Formula; Space group; Method; Result
Ti6RhGe2; P-62m; r2SCAN; "second-order elastic constant C11 232 GPa; second-order elastic constant C12 89.8 GPa; second-order elastic constant C13 113 GPa; second-order elastic constant C33 155 GPa; second-order elastic constant C44 86.2 GPa"
Mg3Ag4Zn2; C2/m; r2SCAN; "second-order elastic constant C11 137 GPa; second-order elastic constant C12 60.1 GPa; second-order elastic constant C13 39.6 GPa; second-order elastic constant C22 136 GPa; second-order elastic constant C23 39.9 GPa; second-order elastic constant C33 157 GPa"
M'-type gadolinium tantalate; -; r2SCAN; second-order elastic constant C46 -7.3 GPa
Tl2MoO4; C2; r2SCAN; "second-order elastic constant C11 36.9 GPa; second-order elastic constant C12 18.7 GPa; second-order elastic constant C13 14.2 GPa; second-order elastic constant C22 37.3 GPa; second-order elastic constant C23 12.1 GPa; second-order elastic constant C33 40.9 GPa"
BaZnCrF7; P21/c; r²SCAN+U; second-order elastic constant C46 -7.6 GPa
Ca3LaRh8; R3m; r2SCAN; "second-order elastic constant C11 212 GPa; second-order elastic constant C12 104 GPa; second-order elastic constant C13 99.1 GPa; second-order elastic constant C33 217 GPa; second-order elastic constant C44 44.8 GPa; second-order elastic constant C14 -9.6 GPa"
BaIn4Sn3; P4/mmm; r2SCAN; "second-order elastic constant C11 63.0 GPa; second-order elastic constant C12 39.2 GPa; second-order elastic constant C13 23.8 GPa; second-order elastic constant C33 64.5 GPa; second-order elastic constant C44 16.2 GPa; second-order elastic constant C66 5.0 GPa"
BaMgIn11; C2/m; r2SCAN; "second-order elastic constant C44 8.5 GPa; second-order elastic constant C55 5.8 GPa; second-order elastic constant C66 8.9 GPa; second-order elastic constant C15 -3.4 GPa; second-order elastic constant C25 -1.8 GPa; second-order elastic constant C35 1.9 GPa"
NbVSi2As2; P4mm; r2SCAN; "second-order elastic constant C11 308 GPa; second-order elastic constant C12 87.4 GPa; second-order elastic constant C13 76.2 GPa; second-order elastic constant C33 326 GPa; second-order elastic constant C44 91.9 GPa; second-order elastic constant C66 149 GPa"
MgGa2VO6; P1; r²SCAN+U; "second-order elastic constant C44 86.2 GPa; second-order elastic constant C55 77.5 GPa; second-order elastic constant C66 105 GPa; second-order elastic constant C14 -8.9 GPa; second-order elastic constant C15 4.1 GPa; second-order elastic constant C16 5.3 GPa"
Ba7Bi3O2; I4/mmm; r²SCAN+rVV10; "second-order elastic constant C11 69.2 GPa; second-order elastic constant C12 24.7 GPa; second-order elastic constant C13 26.3 GPa; second-order elastic constant C33 50.8 GPa; second-order elastic constant C44 17.9 GPa; second-order elastic constant C66 24.1 GPa"
Ba2Ta2O7; C2/m; r2SCAN; "second-order elastic constant C11 85.1 GPa; second-order elastic constant C12 40.5 GPa; second-order elastic constant C13 49.4 GPa; second-order elastic constant C22 67.1 GPa; second-order elastic constant C23 49.8 GPa; second-order elastic constant C33 67.8 GPa"
SrTb2S4; Pnma; r2SCAN; "second-order elastic constant C11 81.6 GPa; second-order elastic constant C12 36.1 GPa; second-order elastic constant C13 35.9 GPa; second-order elastic constant C22 132 GPa; second-order elastic constant C23 45.8 GPa; second-order elastic constant C33 122 GPa"
La2Te4SO14; P-1; r2SCAN; "second-order elastic constant C24 3.4 GPa; second-order elastic constant C25 1.4 GPa; second-order elastic constant C26 -1.5 GPa; second-order elastic constant C34 9.7 GPa; second-order elastic constant C35 6.7 GPa; second-order elastic constant C36 5.1 GPa"
wurtzite manganese monoxide; -; r²SCAN+U; "second-order elastic constant C11 151 GPa; second-order elastic constant C12 99.7 GPa; second-order elastic constant C13 98.6 GPa; second-order elastic constant C33 165 GPa; second-order elastic constant C44 24.0 GPa"
Sc2Zr3Ge4; P21/c; r2SCAN; "second-order elastic constant C44 60.8 GPa; second-order elastic constant C55 43.0 GPa; second-order elastic constant C66 82.5 GPa; second-order elastic constant C15 22.7 GPa; second-order elastic constant C25 -2.5 GPa; second-order elastic constant C35 -8.7 GPa"
Li2Fe3(P2O7)2; P21/c; r²SCAN+U; "second-order elastic constant C44 53.2 GPa; second-order elastic constant C55 37.6 GPa; second-order elastic constant C66 48.9 GPa; second-order elastic constant C15 -5.5 GPa; second-order elastic constant C25 -6.9 GPa; second-order elastic constant C35 23.3 GPa"
C6H5CuN4O2S; P21/c; r²SCAN+rVV10; "second-order elastic constant C44 6.8 GPa; second-order elastic constant C55 12.4 GPa; second-order elastic constant C66 12.2 GPa; second-order elastic constant C15 -11.8 GPa; second-order elastic constant C25 3.5 GPa; second-order elastic constant C35 -5.1 GPa"
ScMgGa2; P4/mmm; r2SCAN; "second-order elastic constant C11 145 GPa; second-order elastic constant C12 22.4 GPa; second-order elastic constant C13 45.6 GPa; second-order elastic constant C33 157 GPa; second-order elastic constant C44 63.6 GPa; second-order elastic constant C66 68.3 GPa"
ordered Sr0.5Ca0.5Au5; Pmmm; r2SCAN; "second-order elastic constant C44 28.3 GPa; second-order elastic constant C55 21.4 GPa; second-order elastic constant C66 22.8 GPa"
InVSbO6; C2/c; r²SCAN+U; "second-order elastic constant C11 331 GPa; second-order elastic constant C12 155 GPa; second-order elastic constant C13 116 GPa; second-order elastic constant C22 302 GPa; second-order elastic constant C23 111 GPa; second-order elastic constant C33 209 GPa"
Rb2Li3AlO4; Ibam; r2SCAN; "second-order elastic constant C44 12.4 GPa; second-order elastic constant C55 12.6 GPa; second-order elastic constant C66 55.1 GPa"
YPd5Al2; I4/mmm; r2SCAN; "second-order elastic constant C11 219 GPa; second-order elastic constant C12 114 GPa; second-order elastic constant C13 114 GPa; second-order elastic constant C33 210 GPa; second-order elastic constant C44 76.4 GPa; second-order elastic constant C66 69.7 GPa"
Ba3Fe3N5; P-1; r2SCAN; "second-order elastic constant C45 5.8 GPa; second-order elastic constant C46 -5.1 GPa; second-order elastic constant C56 -4.5 GPa"